Simulation summary

When a sheet of SbSeO (C2) (3 layers) is calculated with GGA-PBEsol, the mean electron effective mass is 0.48 electron masses.